Crystal, System, Functional, Remark, Result
amorphous phase of HfSiO4, "reaction Hf-O + H2S → Hf-SH + H-O of one molecule with one Hf-O bond, at one 2 Å bond picked for a low transition state, with the attacked Hf bonded to 6 O, and the leaving O to 1 Si and 1 Hf at an angle of 164° to the bond, at the transition state", r2SCAN+rVV10, a learned potential made the glass; other bonds change too; the attacked bond doesn't fully break; a higher saddle may lie on the way, net charge on the attacked Hf by Bader partitioning 2.65 e; atoms-in-molecules (AIM) net charge of the leaving oxygen -1.46 e; Bader charge q of the S from the incoming molecule -0.51 e; Bader charge on the transferred H atom 0.39 e
amorphous phase of La2Hf2O7, "reaction Hf-O + H2 → Hf-H + H-O of one molecule with one Hf-O bond, at one 2.15 Å bond picked for a low transition state and for a low product, with the attacked Hf bonded to 6 O, and the leaving O to 2 Hf and 2 La at angles of 90°, 123° and 126° to the bond, in the product", r2SCAN+rVV10, a learned potential made the glass; other bonds change too, net charge on the attacked Hf by Bader partitioning 2.53 e; atoms-in-molecules (AIM) net charge of the leaving oxygen -1.40 e; net Bader charge on the reacting molecule's attacking H -0.62 e; Bader charge on the transferred H atom 0.64 e
amorphous phase of HfAl2O5, "reaction Hf-O + H2 → Hf-H + H-O of one molecule with one Hf-O bond, at the saddle point for breaking one 1.93 Å bond between the attacked Hf (bonded to 7 O) and the leaving O (bonded to 2 Hf, bond angle 150°), selected for its low transition state", r2SCAN+rVV10, a learned potential made the glass; the attacked bond doesn't fully break, net charge on the attacked Hf by Bader partitioning 2.55 e; atoms-in-molecules (AIM) net charge of the leaving oxygen -1.26 e; net Bader charge on the reacting molecule's attacking H -0.49 e; Bader charge on the transferred H atom 0.51 e
amorphous phase of Hf2Si2O5N2, "reaction Hf-N + HCl → Hf-Cl + H-N of one molecule with one Hf-N bond, for a single bond of 2.41 Å chosen as representative, the attacked Hf having 5 O and 3 N nearest neighbours and the leaving N having 2 Si and 2 Hf at 90°, 97° and 129° to the bond, before the molecule is introduced", r2SCAN+rVV10, a learned potential made the glass, net charge on the attacked Hf by Bader partitioning 2.56 e; atoms-in-molecules (AIM) net charge of the leaving nitrogen -2.16 e